When Si on the C site neighboring a Mg substitutional on Si (SiC–MgSi) in 4H-SiC (4H polytype, charge state +4, point group Cs) is calculated with RPBE at r2SCAN's lattice (remark: further local modes may be missing), the average distance between the defect Si atom and 3 neighboring C atoms is 1.847 Å.